Computed values

Crystal & Space group & Case & measured & Method & Remark & Result \\
\hline
single gas-phase pair of neutral Si and Se atoms & - & lowest electronic state found, relative to the separated-atom limit & - & scalar-relativistic r2SCAN & not checked against measurements & interaction energy (0.2 Å apart) 9024.8 eV; interaction energy (0.25 Å apart) 5634.8 eV; interaction energy (0.3 Å apart) 3660.3 eV; interaction energy (0.35 Å apart) 2479.4 eV; interaction energy (0.4 Å apart) 1751.7 eV; interaction energy (0.45 Å apart) 1285.3 eV \\
a-InGaZnO4 (cooling rate 270 K/ps) & - & Ga atom (neighbours O at 1.85, 1.89, 1.95 and 2.03 Å; H at 1.74 Å; nearest metal Ga at 2.88 Å; 1.74 Å from the defect) at an O vacancy holding two H (charge 0; as two H on metals; the missing O was bonded to 2 In and 2 Ga; nearest metals Ga at 1.8 Å, In at 2.1 Å, Ga at 2.4 Å, In at 2.5 Å and In at 3.6 Å) & - & DFT (r2SCAN) & such values missed their lab check; a learned potential made the glass & quadrupole coupling C_Q of ⁷¹Ga -5.7 MHz; field-gradient asymmetry η 0.81 \\
single gas-phase pair of neutral Ca and Ru atoms & - & minimum-energy electronic state among those found & - & scalar-relativistic r2SCAN & - & highest occupied orbital energy (2 Å apart) -3.68 eV \\
[Fe(C2H6O2)(H2O)4]³⁺(aq) & - & octahedral, sextet, ligand bound by 2 alcohol OH, protonated at coordinated alcohol O ×2; ligand, in any protonation state: ethylene glycol & - & B3LYP-D4/C-PCM with 12 explicit outer waters & - & mean bond length from Fe to the ligand's alcohol OH 2.074 Å; mean bond length from Fe to water 2.021 Å; number of hydrogen bonds donated to the outer waters 10; number of hydrogen bonds accepted from the outer waters 2 \\
Ce-alloyed polar Pca2₁ ZrO2 with Ce on 6.25% of cation sites & - & uniform switching with polar-spacer interchange, (111) film, ε_biax = -2%, one quasirandom Zr30Ce2O64 cell & - & r2SCAN+rVV10 & - & volume per cation site (at the transition state) 34.00 Å³; calculated band gap (at the transition state) 2.60 eV \\
the gas-phase reaction Ge(hmds)2 + HF → GeF(hmds) + SiMe3(NHSiMe3) & - & hmds: bis(trimethylsilyl)amido & - & ωB97M-V//PBE0-D3(BJ) & not checked against measurements & reaction enthalpy at 298 K -86.9 kJ/mol; Gibbs energy of reaction at 298 K and 1 bar -113 kJ/mol; Gibbs energy of reaction at 500 K and 1 bar -132 kJ/mol; Gibbs energy of reaction at 700 K and 1 bar -149 kJ/mol \\
gas-phase dissociative electron attachment e⁻ + BCl2(NEtMe) → BCl2⁻ + NEtMe & - & - & - & r2SCAN-D4//ωB97X-D3(BJ) & not checked against measurements & thermochemical threshold energy at 0 K 3.84 eV \\
moly disilicide & I4/mmm, #139 & O atoms randomly occupying interstitial sites, concentration of 3.2 per 100 host sites & - & DFT (PBEsol) & - & root-mean-square displacement of the atoms from their lattice sites 0.10 Å; largest principal strain against the perfect crystal at equal volume (in any cell, uncertain by up to 2 points) 0.8 %; mean number of Si neighbors of an interstitial 2.1; mean number of Mo neighbors of an interstitial 1.9 \\
diamond cubic elemental silicon & Fd-3m, #227 & interstitial magnesium atom & Si (Fd-3m): defect level below the conduction band = 108 meV (single crystal, for Mg, interstitial double donor, neutral Mg0 (0/+), optical absorption), defect level below the conduction band = 107.5 meV (for Mg, double donor, interstitial, neutral Mg0) & DD-RSH-CAM & a lower state may be missing; a less sure level; may be too deep; this method missed its lab check & transition level above valence band (+2/+1) 0.68 eV; transition level below conduction band (+2/+1) 0.41 eV \\
a free-standing (001) film of 4 cation layers cut from polar orthorhombic (Pca21) HfO2 & - & polar axis c, bare, faces named by its polarization as cut & - & LDA on r2SCAN+rVV10 geometries & not checked against measurements & energy of the crystal that it was cut from relative to the bulk monoclinic (P21/c) phase 48.6 meV per cation \\
pristine (100) surface of TiN & - & reaction Mo(PhEt)2 → Mo(PhEt)* + PhEt* (Mo(PhEt)2 = bis(ethylbenzene)molybdenum) at a full inhibitor layer of trimethoxy(propyl)silane (bound by Si(nPr)(OMe)3 → SiC5H13O2* + CH3O*; 1.7 per nm²), less one molecule per cell,, slab cell with a surface area of 1.78 nm² & - & r2SCAN+rVV10 & not checked against measurements; a spectator ligand has slipped on or left its metal; an unconfirmed saddle; its electronic state is in doubt & transition-state energy (relative to the separated reactants) 1.10 eV; activation barrier (from the adsorbed state) 2.08 eV; shift of the transition-state energy by the inhibitor (inhibited less uninhibited surface, each at its best site) 1.12 eV \\
1.85 at.% C-substituted Ge (Fd-3m, impurity density 8.1×10²⁰ cm⁻³) & - & neutral dopants in a periodic supercell, undoped r2SCAN lattice parameters & - & DFT (r2SCAN) & not checked against measurements & calculated change in the band gap from the dopants' lattice strain alone 0.066 eV \\
bare α-Al2O3(0001) & - & ordered monolayer of the thiol C12H10S (R-SH → RS* + H*, R = biphenyl-4-yl, H* on a surface anion), 5.11 molecules per nm², 2 per cell & - & BEEF-vdW on rev-vdW-DF2 geometries & this kind of calculation missed its lab check; such changes were mostly too negative & change in work function on coating (the step in the vacuum level, with no band bending) 0.69 eV \\
reaction Ru(tmm)(CO)3(g) + 11/2 O2(g) → Ru(s) + 4 CO2(g) + 3 CO(g) + 3 H2O(g) & - & tmm: trimethylenemethane & - & rev-vdW-DF2 & this method missed its lab check, putting depositions too far uphill & electronic reaction energy -20.76 eV; reaction free energy with each gas at 1 bar (200 °C) -23.05 eV; reaction free energy with each gas at 1 bar (300 °C) -23.53 eV; reaction free energy with each gas at 1 bar (400 °C) -24.00 eV \\
Rh3Pb2Se2 & R-3m, #166 & r2SCAN lattice parameters and atomic positions & - & r2SCAN+SOC + Boltzmann transport with a constant mean free path & not checked against measurements & transverse orbital magnetoresistance Δρ/ρ (averaged over three axes, with field times mean free path at 100 T nm) 1.1 %; transverse orbital magnetoresistance Δρ/ρ (averaged over three axes, with field times mean free path at 1000 T nm) 34 %; longitudinal orbital magnetoresistance Δρ/ρ (averaged over three axes, with field times mean free path at 100 T nm) 0.74 %; longitudinal orbital magnetoresistance Δρ/ρ (averaged over three axes, with field times mean free path at 1000 T nm) 24 % \\
gas-phase reaction Al(C2H5)2(EtCp) → Al(C2H5)2 + EtCp & - & - & - & a collision-limit estimate on CCSD(T)//PBE0-D3(BJ) with Lindemann falloff & not checked against measurements & log10 of an upper bound on the rate constant in s⁻¹ (300 °C, in 100 Pa of N2) -9.5 \\
single gas-phase pair of neutral Ge and Hf atoms & - & lowest-lying state found, unrestricted orbitals & - & scalar-relativistic MP2 & unlike r2SCAN's & net number of unpaired spins (1.3 Å apart) 0.00 \\
the reaction IrF6(g) + 4 Al(CH3)3(g) → IrAl(s) + 3 Al(CH3)F2(g) + 9 CH3(g) & - & - & - & optB88-vdW//rev-vdW-DF2 & this method missed its lab check, putting depositions too far uphill & electronic reaction energy -0.11 eV; reaction free energy with each gas at 1 bar (200 °C) -5.53 eV; reaction free energy with each gas at 1 bar (300 °C) -6.50 eV; reaction free energy with each gas at 1 bar (400 °C) -7.45 eV \\
wurtzite AlN with Mg on 8.33% of the cation sites and Si on 8.33% of the cation sites & - & stress-free, one quasi-random Al40Mg4Si4N48 cell & - & r2SCAN+rVV10 & - & mean Born effective charge of Al (perpendicular to c) 2.54 e; mean Born effective charge of Al (along c) 2.69 e; mean Born effective charge of Mg (perpendicular to c) 1.81 e; mean Born effective charge of Mg (along c) 1.95 e; mean Born effective charge of Si (perpendicular to c) 3.09 e; mean Born effective charge of Si (along c) 3.22 e \\
alpha-quartz silicon(IV) oxide & - & carbon-vacancy pair (C_Si–V_O), charge +1, spin 1/2, about C1 symmetry, nucleus: C with 3 O at 1.27 to 1.28 Å, part of the defect, 3.67 Å from the atom with the most spin & - & hybrid DFT (HSE06) & this charge is never the stable one & principal ¹³C hyperfine value (smallest in size) 0.74 MHz; principal ¹³C hyperfine value (middle in size) -1.22 MHz; principal ¹³C hyperfine value (largest in size) -1.26 MHz; core-polarization part of the isotropic ¹³C hyperfine coupling 0.12 MHz \\
fluorine-terminated m-ZrO2(-111) with a F surface density of 18.0 nm⁻² & - & reaction Zr(C2H5)2* + F* + Zn(C2H5)2(g) → Zr(C2H5)3* + ZnF(C2H5)(g) at a top Zr atom (originally bonded to already come out onto the surface, 6.4 Å from its site, and has 6 F), with surface reconstruction, 1.33 nm² surface cell & - & RPBE//r2SCAN+rVV10 & not checked against measurements; includes a rearrangement of the surface; the surface has many rebuilt forms, and lower ones may exist; the surface is metastable, as it has a lower form & reaction energy of the ligand's uptake 1.04 eV \\
gas-phase dissociative electron attachment e⁻ + SiMe2(OMe)2 → SiMe(OMe)2 + CH3⁻ & - & - & - & ωB97M-V//ωB97X-D3(BJ) & not checked against measurements & thermochemical threshold energy at 0 K 4.11 eV \\
4H-SiC (P63mc) with Sn on 2.08% of the C sites (1.0×10²¹ cm⁻³) & - & periodic array of neutral dopants, site beside 4 Si (hexagonal), at the undoped r2SCAN lattice, site symmetry 3m, no spin-orbit coupling & - & TASK on r2SCAN geometries & not checked against measurements; another form is close in energy, and other methods may prefer it & shift on doping of the lowest level into which the conduction band edge splits -0.286 eV; spectral weight of the lowest level into which the conduction band edge splits 27 %; shift on doping of the second-lowest level into which the conduction band edge splits 0.050 eV; spectral weight of the second-lowest level into which the conduction band edge splits 68 % \\
CH3Br on Mo(321) & - & - & - & rev-vdW-DF2 & this method missed its lab check & adsorption energy (negative if bound) -1.03 eV; formation energy (against CH4(g), HBr(g) and H2(g)) -0.27 eV \\
first intermediate in the aqueous cleavage of the Ga-O bond of Ga(OH)2(H2O)-OGa(OH)2(H2O) (a cluster model of Ga2O3) by NH2OH (by its O) & - & 3 further explicit waters, etchant at 1 mol/L, a path on which the metal first binds the new group; at this point: with the bond whole and a new group other than water on the metal & - & B3LYP-D4/C-PCM & - & Ga-O distance (bond to the leaving group) 1.836 Å \\
zinc-blende gallium(III) antimonide & F-43m, #216 & magnesium-on-gallium substitution, N_defect = 1e20 cm^-3, charge state -1, free-carrier scattering omitted & - & HSE06 (partly with r2SCAN force constants) + T-matrix and Boltzmann transport & the same calculation in r2SCAN missed its lab check on dopants that give free carriers; the defect's scattering is probably a little low & mean phonon-defect scattering rate from the force-constant change alone (0.5 THz) 0.062 ns⁻¹; mean phonon-defect scattering rate from the force-constant change alone (1 THz) 1.7 ns⁻¹; mean phonon-defect scattering rate from the force-constant change alone (1.5 THz) 55 ns⁻¹; mean phonon-defect scattering rate from the force-constant change alone (2 THz) 41 ns⁻¹; mean phonon-defect scattering rate from the force-constant change alone (3 THz) 3.8 ns⁻¹ \\
solid Al2(C4H11N2)2(Me)4 (C4H11N2 has SMILES CC(C)(C)N[NH-]) & - & molecular crystal, space group Pca21, 4 formula units per primitive cell, hypothetical packing copied from the Ga analogue, an ordered model of a disordered crystal & - & rev-vdW-DF2 & - & density 1.081 g/cm³; shortest lattice constant 6.337 Å; middle lattice constant 11.636 Å; longest lattice constant 24.036 Å \\
HfO2/SiO2 on Si(001) & - & Si atom (bonded to 2 O at 1.64 to 1.66 Å and 2 Si at 2.30 to 2.33 Å; bonded to the added O; 0.7 Å into the Si from the Si/SiO2 interface at the channel's upper face) at a Si dangling bond (backed by two Si and one O) with added OH (charge 0; 0.2 Å into the amorphous SiO2 from the Si/SiO2 interface at the channel's upper face) in a stack & - & PBEsol ΔSCF on HSE06 geometries & atoms' shifts narrowly missed their lab check; one small model of the interface; the frozen core made Si's shifts 12% too large in test molecules & core-level Si 2p binding-energy shift (relative to the same atom without the defect) 0.47 eV; initial-state part of the Si 2p shift (relative to the same atom without the defect) 0.36 eV; final-state (screening) part of the Si 2p shift (relative to the same atom without the defect) 0.11 eV \\
single gas-phase pair of neutral O and K atoms & - & lowest electronic state found, relative to the separated-atom limit & - & scalar-relativistic CCSD(T) & not checked against measurements & interaction energy (0.35 Å apart) 998.5 eV; interaction energy (0.4 Å apart) 727.1 eV; interaction energy (0.45 Å apart) 547.9 eV; interaction energy (0.5 Å apart) 418.4 eV; interaction energy (0.6 Å apart) 237.9 eV; interaction energy (0.7 Å apart) 132.8 eV \\
amorphous GaZnO_x (Ga/Zn = 2/1) & - & Ga atom (bonded to 4 O; 3.29 Å from the defect) at an O vacancy holding one H (charge -1; as H on metal; the missing O was bonded to 3 Ga; nearest metals Ga at 1.4 Å, Ga at 1.6 Å, Ga at 2.2 Å, Ga at 3.4 Å and Zn at 3.4 Å) & - & LAK on r2SCAN geometries & such values missed their lab check; a learned potential made the glass; metals trap two of the electrons, and in HSE06 such forms are almost never as stable as charge +1 & quadrupole coupling C_Q of ⁷¹Ga -12.4 MHz \\
the reaction cyclo[CH2CH2CH2CH2CH2CH2CH2CH]* → cyclo[CH2CH2CH2CH2CH2CH2CHCH]* + H* on Ir(211) & - & - & - & rev-vdW-DF2 & this method missed its lab check & activation barrier from the adsorbed reactant 0.31 eV \\
gas-phase dissociative ionization e⁻ + HfCp2Br → HfCpBr + Cp⁺ + 2 e⁻ & - & - & - & PBE0-D3(BJ)//ωB97X-D3(BJ) & not checked against measurements; a ground state's spin is unsure & thermochemical threshold energy at 0 K 12.82 eV \\